DFT results

Calculations on ordered Cs0.5K0.5Cl in P4/mmm with PET-OMAD-S (machine-learned potential) yield an enthalpy of mixing ΔH_mix from the Fm-3m end members KCl and CsCl of 36.16 meV atom⁻¹.